DFT results

| compound | symmetry | case | method | result |
|---|---|---|---|---|
| (101) C2GeN4 surface | No. 118 | - | r²SCAN | surface energy 0.20 J/m² |
| (010) La4Ni3O9 surface | No. 36 | on: anion | r2SCAN+U | adsorption energy of H on an anion -0.35 eV |